ωB97M-V//ωB97X-D3(BJ) run on gaseous dmae, name: 2-dimethylaminoethoxyl radical finished: O 2p share of the orbital emptied by vertical ionization = 86 %, H 1s share of the orbital emptied by vertical ionization = 11 %, root-mean-square radius of the orbital emptied by vertical ionization = 1.2 Å
ωB97M-V//ωB97X-D3(BJ) run on gaseous MnOCl2, name: dichlorooxomanganese (remark: spin-contaminated) finished: O 2p share of the orbital emptied by vertical ionization = 68 %, Mn 3d share of the orbital emptied by vertical ionization = 25 %, Cl 3p share of the orbital emptied by vertical ionization = 6 %, root-mean-square radius of the orbital emptied by vertical ionization = 1.3 Å
ωB97M-V//ωB97X-D3(BJ) run on gaseous SiF4(thf), name: tetrafluoro(tetrahydrofuran)silicon finished: O 2p share of the orbital emptied by vertical ionization = 63 %, H 1s share of the orbital emptied by vertical ionization = 19 %, C 2p share of the orbital emptied by vertical ionization = 13 %, root-mean-square radius of the orbital emptied by vertical ionization = 1.5 Å
ωB97M-V//ωB97X-D3(BJ) run on gaseous ZnCl(OAc), name: (acetato)chlorozinc finished: O 2p share of the orbital emptied by vertical ionization = 57 %, Cl 3p share of the orbital emptied by vertical ionization = 35 %, Zn 3d share of the orbital emptied by vertical ionization = 6 %, root-mean-square radius of the orbital emptied by vertical ionization = 2.2 Å
ωB97M-V//ωB97X-D3(BJ) run on gaseous Ta(OEt)5, name: pentaethoxotantalum finished: O 2p share of the orbital emptied by vertical ionization = 76 %, H 1s share of the orbital emptied by vertical ionization = 11 %, C 2p share of the orbital emptied by vertical ionization = 10 %, root-mean-square radius of the orbital emptied by vertical ionization = 2.0 Å
ωB97M-V//ωB97X-D3(BJ) run on gaseous (COF)2, name: oxalyl fluoride finished: O 2p share of the orbital emptied by vertical ionization = 79 %, F 2p share of the orbital emptied by vertical ionization = 10 %, C 2s share of the orbital emptied by vertical ionization = 5 %, root-mean-square radius of the orbital emptied by vertical ionization = 1.8 Å
ωB97M-V//ωB97X-D3(BJ) run on gaseous SiH3(OEt), name: ethoxysilane finished: O 2p share of the orbital emptied by vertical ionization = 59 %, H 1s share of the orbital emptied by vertical ionization = 32 %, C 2p share of the orbital emptied by vertical ionization = 6 %, root-mean-square radius of the orbital emptied by vertical ionization = 1.6 Å
ωB97M-V//ωB97X-D3(BJ) run on gaseous SnF2(OH)2, name: difluorodihydroxotin finished: O 2p share of the orbital emptied by vertical ionization = 93 %, F 2p share of the orbital emptied by vertical ionization = 4 %, root-mean-square radius of the orbital emptied by vertical ionization = 1.2 Å
ωB97M-V//ωB97X-D3(BJ) run on gaseous Y(OMe)3, name: trimethoxoyttrium finished: O 2p share of the orbital emptied by vertical ionization = 79 %, H 1s share of the orbital emptied by vertical ionization = 14 %, C 2p share of the orbital emptied by vertical ionization = 5 %, root-mean-square radius of the orbital emptied by vertical ionization = 2.7 Å
ωB97M-V//ωB97X-D3(BJ) run on gaseous Zn(OtBu)2, name: bis(tert-butoxo)zinc finished: O 2p share of the orbital emptied by vertical ionization = 73 %, C 2p share of the orbital emptied by vertical ionization = 18 %, root-mean-square radius of the orbital emptied by vertical ionization = 1.5 Å
ωB97M-V//ωB97X-D3(BJ) run on gaseous AsOCl3, name: trichlorooxoarsenic finished: O 2p share of the orbital emptied by vertical ionization = 81 %, Cl 3p share of the orbital emptied by vertical ionization = 15 %, root-mean-square radius of the orbital emptied by vertical ionization = 1.4 Å
ωB97M-V//ωB97X-D3(BJ) run on gaseous SnO(OH)2, name: dihydroxooxotin finished: O 2p share of the orbital emptied by vertical ionization = 94 %, root-mean-square radius of the orbital emptied by vertical ionization = 1.1 Å
ωB97M-V//ωB97X-D3(BJ) run on gaseous SiOCl(OH), name: chloro(hydroxo)oxosilicon finished: O 2p share of the orbital emptied by vertical ionization = 87 %, Cl 3p share of the orbital emptied by vertical ionization = 7 %, Si 3p share of the orbital emptied by vertical ionization = 4 %, root-mean-square radius of the orbital emptied by vertical ionization = 1.3 Å
ωB97M-V//ωB97X-D3(BJ) run on gaseous Sn(OH)3, name: trihydroxotin finished: O 2p share of the orbital emptied by vertical ionization = 38 %, Sn 5s share of the orbital emptied by vertical ionization = 32 %, Sn 5p share of the orbital emptied by vertical ionization = 22 %, share of the orbital emptied by vertical ionization that lies outside the free atoms' occupied shells = 4 %, root-mean-square radius of the orbital emptied by vertical ionization = 1.8 Å
ωB97M-V//ωB97X-D3(BJ) run on gaseous Mg(OH)(OMe), name: hydroxo(methoxo)magnesium finished: O 2p share of the orbital emptied by vertical ionization = 76 %, H 1s share of the orbital emptied by vertical ionization = 15 %, C 2p share of the orbital emptied by vertical ionization = 6 %, root-mean-square radius of the orbital emptied by vertical ionization = 1.3 Å
ωB97M-V//ωB97X-D3(BJ) run on gaseous SbOF, name: fluorooxoantimony finished: O 2p share of the orbital emptied by vertical ionization = 83 %, F 2p share of the orbital emptied by vertical ionization = 5 %, Sb 5p share of the orbital emptied by vertical ionization = 5 %, Sb 5s share of the orbital emptied by vertical ionization = 4 %, root-mean-square radius of the orbital emptied by vertical ionization = 1.3 Å
ωB97M-V//ωB97X-D3(BJ) run on gaseous TeO2Br2, name: dibromodioxotellurium finished: O 2p share of the orbital emptied by vertical ionization = 92 %, Br 4p share of the orbital emptied by vertical ionization = 6 %, root-mean-square radius of the orbital emptied by vertical ionization = 1.5 Å
ωB97M-V//ωB97X-D3(BJ) run on gaseous CHF2O, name: difluoromethoxy radical finished: O 2p share of the orbital emptied by vertical ionization = 84 %, F 2p share of the orbital emptied by vertical ionization = 14 %, root-mean-square radius of the orbital emptied by vertical ionization = 1.1 Å
ωB97M-V//ωB97X-D3(BJ) run on gaseous NO2, name: nitrogen dioxide finished: O 2p share of the orbital emptied by vertical ionization = 61 %, N 2p share of the orbital emptied by vertical ionization = 23 %, N 2s share of the orbital emptied by vertical ionization = 12 %, root-mean-square radius of the orbital emptied by vertical ionization = 1.2 Å
ωB97M-V//ωB97X-D3(BJ) run on gaseous ReO2F3, name: trifluorodioxorhenium finished: O 2p share of the orbital emptied by vertical ionization = 97 %, root-mean-square radius of the orbital emptied by vertical ionization = 1.6 Å
ωB97M-V//ωB97X-D3(BJ) run on gaseous TeO(OH)2, name: dihydroxooxotellurium finished: O 2p share of the orbital emptied by vertical ionization = 88 %, Te 5p share of the orbital emptied by vertical ionization = 4 %, Te 5s share of the orbital emptied by vertical ionization = 4 %, root-mean-square radius of the orbital emptied by vertical ionization = 1.4 Å
ωB97M-V//ωB97X-D3(BJ) run on gaseous HCOOMe, name: methyl formate finished: O 2p share of the orbital emptied by vertical ionization = 87 %, H 1s share of the orbital emptied by vertical ionization = 9 %, root-mean-square radius of the orbital emptied by vertical ionization = 1.2 Å
ωB97M-V//ωB97X-D3(BJ) run on gaseous TeOF2, name: difluorooxotellurium finished: O 2p share of the orbital emptied by vertical ionization = 79 %, F 2p share of the orbital emptied by vertical ionization = 8 %, Te 5s share of the orbital emptied by vertical ionization = 5 %, Te 5p share of the orbital emptied by vertical ionization = 5 %, root-mean-square radius of the orbital emptied by vertical ionization = 1.4 Å
ωB97M-V//ωB97X-D3(BJ) run on gaseous GaOCl, name: chlorooxogallium finished: O 2p share of the orbital emptied by vertical ionization = 87 %, Ga 4p share of the orbital emptied by vertical ionization = 8 %, root-mean-square radius of the orbital emptied by vertical ionization = 1.1 Å
ωB97M-V//ωB97X-D3(BJ) run on gaseous MgH(OMe), name: hydrido(methoxo)magnesium finished: O 2p share of the orbital emptied by vertical ionization = 76 %, H 1s share of the orbital emptied by vertical ionization = 15 %, C 2p share of the orbital emptied by vertical ionization = 6 %, root-mean-square radius of the orbital emptied by vertical ionization = 1.3 Å
ωB97M-V//ωB97X-D3(BJ) run on gaseous InMe2(dmae), name: (2-dimethylaminoethoxo)dimethylindium finished: O 2p share of the orbital emptied by vertical ionization = 63 %, C 2p share of the orbital emptied by vertical ionization = 22 %, H 1s share of the orbital emptied by vertical ionization = 10 %, root-mean-square radius of the orbital emptied by vertical ionization = 1.9 Å
ωB97M-V//ωB97X-D3(BJ) run on gaseous NbO2F, name: fluorodioxoniobium finished: O 2p share of the orbital emptied by vertical ionization = 98 %, root-mean-square radius of the orbital emptied by vertical ionization = 1.6 Å
ωB97M-V//ωB97X-D3(BJ) run on gaseous Ge(OMe)4, name: tetramethoxygermane finished: O 2p share of the orbital emptied by vertical ionization = 77 %, H 1s share of the orbital emptied by vertical ionization = 14 %, C 2p share of the orbital emptied by vertical ionization = 6 %, root-mean-square radius of the orbital emptied by vertical ionization = 2.0 Å
ωB97M-V//ωB97X-D3(BJ) run on gaseous HfCl3(OiPr), name: trichloro(isopropoxo)hafnium finished: O 2p share of the orbital emptied by vertical ionization = 47 %, Cl 3p share of the orbital emptied by vertical ionization = 18 %, C 2p share of the orbital emptied by vertical ionization = 16 %, H 1s share of the orbital emptied by vertical ionization = 14 %, root-mean-square radius of the orbital emptied by vertical ionization = 2.1 Å
ωB97M-V//ωB97X-D3(BJ) run on gaseous SiMe3(OEt), name: ethoxytrimethylsilane finished: O 2p share of the orbital emptied by vertical ionization = 48 %, C 2p share of the orbital emptied by vertical ionization = 33 %, H 1s share of the orbital emptied by vertical ionization = 12 %, root-mean-square radius of the orbital emptied by vertical ionization = 1.9 Å
ωB97M-V//ωB97X-D3(BJ) run on gaseous Sn(OH)(OiPr), name: hydroxo(isopropoxo)tin finished: O 2p share of the orbital emptied by vertical ionization = 48 %, Sn 5s share of the orbital emptied by vertical ionization = 21 %, Sn 5p share of the orbital emptied by vertical ionization = 15 %, H 1s share of the orbital emptied by vertical ionization = 8 %, root-mean-square radius of the orbital emptied by vertical ionization = 2.0 Å
ωB97M-V//ωB97X-D3(BJ) run on gaseous Hf(OMe)4(PH3), name: tetramethoxo(phosphine)hafnium finished: O 2p share of the orbital emptied by vertical ionization = 60 %, P 3p share of the orbital emptied by vertical ionization = 18 %, H 1s share of the orbital emptied by vertical ionization = 12 %, P 3s share of the orbital emptied by vertical ionization = 5 %, root-mean-square radius of the orbital emptied by vertical ionization = 2.5 Å